Simulation summary

| Compound | System | Functional | Remark | Result |
|---|---|---|---|---|
| 6L WSe2 (AbA/BcB/CaC/AbA/BcB/CaC) | sites lettered from the bottom, anions in capitals | optB86b-vdW | not checked against measurements | mean on-site electrostatic potential of layer 2 with respect to that of layer 1 (layers labeled from the bottom) -41.1 mV; mean on-site electrostatic potential of layer 3 with respect to that of layer 2 (layers labeled from the bottom) -50.8 mV; mean on-site electrostatic potential of layer 4 with respect to that of layer 3 (layers labeled from the bottom) -50.7 mV; mean on-site electrostatic potential of layer 5 with respect to that of layer 4 (layers labeled from the bottom) -50.9 mV; mean on-site electrostatic potential of layer 6 with respect to that of layer 5 (layers labeled from the bottom) -58.6 mV |
| 5-layer stack of BN in Ab Bc Ab Bc Ab stacking | sites lettered from the bottom, anions in capitals | r²SCAN+rVV10 | not checked against measurements | mean on-site electrostatic potential of layer 2 with respect to that of layer 1 (layers labeled from the bottom) 139.1 mV; upward e⁻ transfer (layer 1 → layer 2) -3.29 ×10¹² cm⁻²; mean on-site electrostatic potential of layer 3 with respect to that of layer 2 (layers labeled from the bottom) -114.6 mV; upward e⁻ transfer (layer 2 → layer 3) 3.26 ×10¹² cm⁻²; mean on-site electrostatic potential of layer 4 with respect to that of layer 3 (layers labeled from the bottom) 114.6 mV; upward e⁻ transfer (layer 3 → layer 4) -3.26 ×10¹² cm⁻² |
| a 3-layer stack of MoS2 in AbA BcB CbC stacking | sites lettered from the bottom, anions in capitals | LDA | not checked against measurements | mean on-site electrostatic potential of layer 2 with respect to that of layer 1 (layers labeled from the bottom) -68.8 mV; mean on-site electrostatic potential of layer 3 with respect to that of layer 2 (layers labeled from the bottom) -15.5 mV |
| 6L WS2 (AbA/BcB/CaC/AbA/BcB/CaC) | sites lettered from the bottom, anions in capitals | rev-vdW-DF2 with spin-orbit coupling | not checked against measurements | mean on-site electrostatic potential of layer 2 with respect to that of layer 1 (layers labeled from the bottom) -51.7 mV; mean on-site electrostatic potential of layer 3 with respect to that of layer 2 (layers labeled from the bottom) -60.6 mV; mean on-site electrostatic potential of layer 4 with respect to that of layer 3 (layers labeled from the bottom) -60.7 mV; mean on-site electrostatic potential of layer 5 with respect to that of layer 4 (layers labeled from the bottom) -60.7 mV; mean on-site electrostatic potential of layer 6 with respect to that of layer 5 (layers labeled from the bottom) -68.4 mV |